{"compound": "monoclinic zirconium selenide ZrSe2", "space_group": "P21/c, #14", "method": "DFT-PBEsol", "shortest interatomic contact [angstrom]": 2.604}
{"compound": "Rh3Te4", "space_group": "C2/m", "method": "DFT-PBEsol", "shortest interatomic contact [angstrom]": 2.603}
{"compound": "monoclinic ordered PbS0.5Se0.5", "space_group": "P2/m, #10", "method": "DFT-PBEsol", "shortest interatomic contact [angstrom]": 2.952}
{"compound": "monoclinic NbW2SiGe5", "space_group": "Cm, #8", "method": "DFT-PBEsol", "shortest interatomic contact [angstrom]": 2.636}
{"compound": "clinopyroxene MgGeO3", "space_group": "C2/c", "system": "(001) surface, 10.2 Å film", "method": "DFT-PBEsol", "remark": "doubtful", "shortest interatomic contact [angstrom]": 1.721}
{"compound": "W2Mo", "space_group": "C2/m", "method": "DFT-PBE", "shortest interatomic contact [angstrom]": 2.746}
{"compound": "monoclinic tantalum titanium carbide Ta2TiC3", "space_group": "C2/m, #12", "method": "DFT-PBEsol", "shortest interatomic contact [angstrom]": 2.162}
{"compound": "TiNbSi4", "space_group": "P21/m", "method": "DFT-PBEsol", "shortest interatomic contact [angstrom]": 2.410}
{"compound": "Li2ScAg2", "space_group": "C2/m", "method": "DFT-PBEsol", "shortest interatomic contact [angstrom]": 2.550}
{"compound": "Pt2Pd3", "space_group": "C2/m", "method": "DFT-PBE", "shortest interatomic contact [angstrom]": 2.777}
{"compound": "β-AlGaO3", "method": "DFT-PBEsol", "shortest interatomic contact [angstrom]": 1.766}
{"compound": "monoclinic ordered MgSe0.75Te0.25", "space_group": "Cm, #8", "method": "DFT-PBEsol", "shortest interatomic contact [angstrom]": 2.564}
{"compound": "W2Mo3", "space_group": "C2/m", "method": "DFT-PBE", "shortest interatomic contact [angstrom]": 2.740}
{"compound": "high-temperature clinoenstatite (MgSiO3)", "space_group": "C2/c", "method": "DFT-PBE", "shortest interatomic contact [angstrom]": 1.608}
{"compound": "Ga2Al2P3As", "space_group": "Cm", "method": "DFT-PBE", "shortest interatomic contact [angstrom]": 2.373}
{"compound": "hexagonal NiTe(10-10) slab", "system": "3.4 Å slab", "method": "DFT-PBEsol", "remark": "doubtful", "shortest interatomic contact [angstrom]": 2.576}
{"compound": "monoclinic Ag-Al compound AgAl5", "space_group": "C2/m, #12", "method": "DFT-PBE", "shortest interatomic contact [angstrom]": 2.829}
{"compound": "monoclinic Co-Cu compound CoCu3", "space_group": "C2/c, #15", "method": "DFT-PBEsol", "shortest interatomic contact [angstrom]": 2.421}
{"compound": "monoclinic lithium scandium bismuth sulfide Li2ScBiS4", "space_group": "C2/m, #12", "method": "DFT-PBEsol", "shortest interatomic contact [angstrom]": 2.596}
{"compound": "monoclinic Mn-Fe compound Mn2Fe3", "space_group": "C2/m, #12", "method": "DFT-PBEsol", "shortest interatomic contact [angstrom]": 2.379}
{"compound": "monoclinic ordered TiSi0.5Ge0.5", "space_group": "C2/m, #12", "method": "DFT-PBEsol", "shortest interatomic contact [angstrom]": 2.573}
{"compound": "monoclinic Hf-Pd-Cd compound Hf4PdCd", "space_group": "C2/m, #12", "method": "DFT-PBE", "shortest interatomic contact [angstrom]": 2.943}
{"compound": "monoclinic ordered Sn0.2Ge0.8Se0.4Te0.6", "space_group": "Cm, #8", "method": "DFT-PBEsol", "shortest interatomic contact [angstrom]": 2.618}
{"compound": "CoCrSi2", "space_group": "P21", "method": "DFT-PBEsol", "shortest interatomic contact [angstrom]": 2.254}
{"compound": "thortveitite (Sc2Si2O7)", "space_group": "C2/m", "method": "DFT-PBEsol", "shortest interatomic contact [angstrom]": 1.619}
{"compound": "monoclinic ordered NaCl0.6Br0.4", "space_group": "C2/m, #12", "method": "DFT-PBEsol", "shortest interatomic contact [angstrom]": 2.776}
{"compound": "monoclinic RuPtGeSi", "space_group": "P21, #4", "method": "DFT (r2SCAN)", "shortest interatomic contact [angstrom]": 2.522}
{"compound": "monoclinic Ir-Ni compound Ir3Ni2", "space_group": "C2/m, #12", "method": "DFT-PBEsol", "shortest interatomic contact [angstrom]": 2.526}
{"compound": "CdSe2O5", "space_group": "C2/c", "method": "DFT-PBEsol", "shortest interatomic contact [angstrom]": 1.678}
{"compound": "monoclinic sodium beryllium oxide Na2Be2O3", "space_group": "P21/c, #14", "method": "DFT (r2SCAN)", "shortest interatomic contact [angstrom]": 1.603}
{"compound": "monoclinic Sb4AsPS4", "space_group": "Cm, #8", "method": "DFT-PBEsol", "shortest interatomic contact [angstrom]": 2.330}
{"compound": "monoclinic Hf2N2O", "space_group": "C2/c, #15", "method": "DFT (r2SCAN)", "shortest interatomic contact [angstrom]": 2.063}